Formula, Space group, Case, Functional, Remark, Result
ScLuO3, #167, -, r²SCAN, -, directional harmonic mean hole mass ⟨1/mh*⟩⁻¹ 0.866 m_e
CaGaF5, #12, -, PBEsol, doubtful: it relaxed to a cell whose proportions differ from the given one's by over 8%, directional harmonic mean hole mass ⟨1/mh*⟩⁻¹ 6.534 m_e
ordered GeSe0.5Te0.5, #31, -1.2% biaxial strain parallel to (010), GLLB-SC, -, directional harmonic mean hole mass ⟨1/mh*⟩⁻¹ 0.186 m_e
KGaPbS4, #82, with the lattice vectors of KGaSnS4, r²SCAN, -, directional harmonic mean hole mass ⟨1/mh*⟩⁻¹ 1.455 m_e; Voigt–Reuss–Hill shear modulus 9.31 GPa; Hill-averaged Young's modulus 24.40 GPa; C11 44.75 GPa; C12 14.22 GPa
CsKH2I4, #97, -, r²SCAN, doubtful, directional harmonic mean hole mass ⟨1/mh*⟩⁻¹ 0.922 m_e
MgScNO, #57, under 3 GPa, r²SCAN, doubtful, directional harmonic mean hole mass ⟨1/mh*⟩⁻¹ 0.510 m_e
BaCdAsF, #129, -0.75% uniaxial strain parallel to [001], PBEsol, -, directional harmonic mean hole mass ⟨1/mh*⟩⁻¹ 0.348 m_e; strain-induced change in total energy 0.175 meV atom⁻¹; longitudinal stress in uniaxial tension (+) or compression (−) -0.305 GPa
BeCdHgSe3, #156, "+1% (0001) biaxial strain, out-of-plane dimension fixed", PBEsol, doubtful: the gap is so narrow that the bands may be inverted, directional harmonic mean hole mass ⟨1/mh*⟩⁻¹ 0.095 m_e
Mg2NbN3, #64, -, PBEsol, -, directional harmonic mean hole mass ⟨1/mh*⟩⁻¹ 1.624 m_e
HP1-SiS2, -, shear strain of +2.4% between the [010] and [100] directions, r²SCAN+rVV10, -, directional harmonic mean hole mass ⟨1/mh*⟩⁻¹ 1.618 m_e
C4H4I2CdN2, C2/c, -, LDA, -, directional harmonic mean hole mass ⟨1/mh*⟩⁻¹ 0.634 m_e
C2H6Cl5TaTe, #36, under 3 GPa, r²SCAN+rVV10, -, directional harmonic mean hole mass ⟨1/mh*⟩⁻¹ 1.308 m_e